Calculated properties

Formula	Space group	System	Theory	Remark	Result
RuW2NbO8	No. 65	+3% uniaxial strain along [001]	PET-OMAD-S (machine-learned potential)	-	volume per atom 11.2 Å^3/atom
ZrHfO4	No. 115	+1% biaxial strain in the (001) plane	PET-MAD-S 1.6 (machine-learned potential)	-	energy relative to the unstrained structure 4.044 meV/atom; ⟨σ_∥⟩ (tension positive) 5.701 GPa
ZrTi2NbSi8	No. 25	-	rSCAN	-	near-Fermi-level density of states (DOS, window half-width ≈ 0.4 eV) 0.327 states/eV per atom
LuAlGeO5	No. 38	at 6 GPa	DFT (r2SCAN)	-	volume per atom 11.5 Å^3/atom
ZrNiGe2	No. 71	-	DFT (PBE)	-	volume per atom 17.2 Å^3/atom
NaAu7O4	No. 12	-	DFT (r2SCAN)	-	average electron effective mass 1.43 m0
Mg2CdHg2Te5	No. 119	-3% biaxial strain in the (110) plane	PET-MAD-S 1.6 (machine-learned potential)	-	energy relative to the unstrained structure 6.684 meV/atom; ⟨σ_∥⟩ (tension positive) -1.125 GPa
Ru11Mo	No. 25	+2% uniaxial strain along [100]	GFN1-xTB (tight binding)	-	energy relative to the unstrained structure 5.274 meV/atom; applied uniaxial stress (σ > 0 for tension) 5.534 GPa
zinc blende SiGe	-	-	optB88-vdW	-	volume per atom 22.1 Å^3/atom
LaBiFe2O6	R3	-	DFT-LDA	-	net spin moment 0.00 Bohr magnetons per atom
Pb2SSe	No. 123	-	DFT (PBEsol)	-	structural energy difference relative to the C2/m form 7.57 meV/atom
Y2Mn2O7	Fd-3m	-	DFT (PBEsol)	doubtful	average electron effective mass 0.85 m0
Cu3Au-type TiPt3	-	-	DFT-LDA	doubtful: the k-mesh, or the interpolation on it, may be too coarse	near-Fermi-level density of states (DOS, window half-width ≈ 0.2 eV) 0.364 states/eV per atom
Nb2CGa MAX phase	-	-	MACE-MPA-0 (machine-learned potential)	-	volume per atom 14.8 Å^3/atom
TiWO5	No. 38	-1.5% biaxial strain in the (100) plane	DFT (PBE)	-	near-Fermi-level density of states (DOS, window half-width ≈ 0.2 eV) 0.088 states/eV per atom; energy relative to the unstrained structure 9.784 meV/atom; ⟨σ_∥⟩ (tension positive) -7.668 GPa
AlBNSb	Pmm2	on the lattice of AlBNAs	DFT (r2SCAN)	-	near-Fermi-level density of states (DOS, window half-width ≈ 0.2 eV) 0.182 states/eV per atom; mean carrier speed at the Fermi energy 8.422 10⁵ m/s